DFT results

r2SCAN+rVV10 run on tetragonal CdCs3Br5 (I4/mcm, #140) finished: K/μ = 1.79, longitudinal sound velocity = 2.35 km s⁻¹, transverse sound velocity = 1.33 km s⁻¹, average sound velocity = 1.48 km s⁻¹, Debye characteristic temperature = 130 K, κ_min = 0.24 W m-1 K-1
HSE06 run on K2MgCuH5 (Cmc21) finished: calculated energy band gap = 3.47 eV